calcium tin oxide (Ca₂SnO₄) in Pbam, +1.5% biaxial strain in the (010) plane by hybrid DFT (HSE06) -> theoretical Eg^dir 4.439 eV, E(ε) − E(0) 3.786 meV per atom, avg. in-plane stress (+ = tension) 3.231 GPa [observed: unstrained Ca2SnO4 (Pbam): band gap = 5.05 eV]
Cd₃GeS₃Te in Amm2, -1.5% biaxial strain in the (001) plane by DD-r2SCANH -> theoretical Eg^dir 2.223 eV
kyanite (Al₂O₅Si) in P1̄, +2% biaxial strain in the (001) plane by hybrid DFT (HSE06) (remark: doubtful: a label or description may not fit the structure that was computed) -> theoretical Eg^dir 7.507 eV [observed: unstrained Al2O5Si (kyanite, P-1): band gap = 9.4 eV (300 K, normal-incidence specular reflectance)]
HfPt₂SSe₅ in Cm by HSE06+D3 -> theoretical Eg^dir 1.576 eV
tin zinc cadmium telluride (Sn₂ZnCdTe₄) in P3m1, +2% biaxial strain in the (0001) plane by DFT (r2SCAN) -> theoretical Eg^dir 0.584 eV
C₆H₂Ga₂Cl₂O₄ in P1̄, +0.8% uniaxial strain along [100] by HSE06+D3 -> theoretical Eg^dir 2.447 eV, E(ε) − E(0) 0.065 meV per atom, uniaxial stress σ (positive in tension) -0.061 GPa
2H delafossite CuO₂Y by r2SCANh -> theoretical Eg^dir 3.834 eV, median optical transition energy 7.965 eV
CO₂ in Pnma by B3LYP -> theoretical Eg^dir 8.619 eV
In3Al2PSb4 in C2 by AM05 -> theoretical Eg^dir 0.480 eV
K2BaTa2O7 in I4/mmm, on the lattice of K2SrTa2O7 by hybrid DFT (HSE06) -> theoretical Eg^dir 3.945 eV, mh* (harmonic average over directions) 1.549 mₑ
Hg2Mg3S4Se in R3m, +4.5% shear strain between [11-20] and [0001] by SCAN+rVV10 -> theoretical Eg^dir 0.772 eV
C₁₀H₉N₃ in P1̄, at 1.5 GPa by DD-RSH-CAM -> theoretical Eg^dir 4.956 eV
HfZr2SiC4 in P3m1, at 10 GPa by hybrid DFT (HSE06) -> theoretical Eg^dir 1.630 eV, mh* (harmonic average over directions) 1.076 mₑ
Al₅AsGaP₅ in P3m1, -2.4% biaxial strain in the (0001) plane by sX-LDA -> theoretical Eg^dir 2.495 eV
MoF6 in Pnma by HSE06+D3(BJ) -> theoretical Eg^dir 5.788 eV
C₁₆H₂₄B₂P₂ in P1̄, at 0.5 GPa by HISS -> theoretical Eg^dir 5.369 eV
BiLaO₆PbZr in R3 by BLYP -> theoretical Eg^dir 2.833 eV
Au₂HgS₃SeSi in Cm, on the lattice of Ag2HgSiS3Se by GW (G0W0@PBE) -> theoretical Eg^dir 0.953 eV
Cs₂K₂ZnBi₂ intermetallic in R3̄m by PBE0 -> theoretical Eg^dir 1.933 eV
In2GaP3 in P-4m2 by r2SCAN0 -> theoretical Eg^dir 2.509 eV
SeSnTe in P1, on the lattice of GeSeTe by r2SCAN+rVV10 -> theoretical Eg^dir 0.737 eV
C10H12N2O4 in P-1 by r2SCAN+D3(BJ) -> theoretical Eg^dir 4.442 eV
GeS₃Sr₂ in C2/c by hybrid DFT (HSE06) -> theoretical Eg^dir 3.220 eV, median optical transition energy 5.622 eV
Sc2Sb4O8BrCl in I4/mmm by evGW@r2SCAN -> theoretical Eg^dir 2.744 eV